Computed values

At the r2SCAN level, the Mg-Hf-Zr compound Mg3Hf4Zr2 (P-1, #2) (under 3 GPa) shows a distance from magnesium to the furthest atom in its first coordination sphere of 3.196 Å and a relative volume variation of -3.508 %.

At the HSE06 level, MgPb3Sn2Te6 (magnesium lead tin telluride) (C2/m, #12) (under 4 GPa) shows a distance from magnesium to the furthest atom in its first coordination sphere of 2.987 Å and a relative volume variation of -7.474 %.

At the r2SCAN level, MgAgSe2O6 (C2/m, #12) (uniaxially strained by +1.2% along [100]) shows a distance from magnesium to the furthest atom in its first coordination sphere of 2.146 Å and an average transverse strain of -0.227 %.

According to HSE06, Mg3MoP4 (Pmn21) (-0.5% uniaxial strain along [100]) has a distance from magnesium to the furthest atom in its first coordination sphere of 2.590 Å and an average transverse strain of 0.195 %.

At the r2SCAN level, beta-magnesium pyrovanadate shows a distance from magnesium to the furthest atom in its first coordination sphere of 2.267 Å.

At the r2SCAN level, ordered Mg0.75Zn0.25O (Cmmm, #65) shows a distance from magnesium to the furthest atom in its first coordination sphere of 2.109 Å.

At the r2SCAN level, MgP4 (magnesium tetraphosphide) (P2_1/c, #14) (under 2.5 GPa) shows a distance from magnesium to the furthest atom in its first coordination sphere of 2.823 Å and a relative volume variation of -3.573 %.

According to r2SCAN, MgCd2WO6 (magnesium cadmium tungsten oxide) (R3, #146) ([0001], [11-20] shear strain component = +3%) (remark: doubtful: two programs disagree under PBEsol) has a distance from magnesium to the furthest atom in its first coordination sphere of 2.155 Å.

At the r2SCAN level, KMgCuS2 (potassium magnesium copper sulfide) (P2/c, #13) (under 1.5 GPa) shows a distance from magnesium to the furthest atom in its first coordination sphere of 2.462 Å and a relative volume variation of -5.901 %.

According to r2SCAN, MgCd2S3 (Immm) has a distance from magnesium to the furthest atom in its first coordination sphere of 2.692 Å.

According to r2SCAN, ordered Mg0.8Zn0.2O (Immm, #71) has a distance from magnesium to the furthest atom in its first coordination sphere of 2.107 Å.

At the r2SCAN level, BaMg2O3 (barium magnesium oxide) (Immm, #71) shows a distance from magnesium to the furthest atom in its first coordination sphere of 2.104 Å.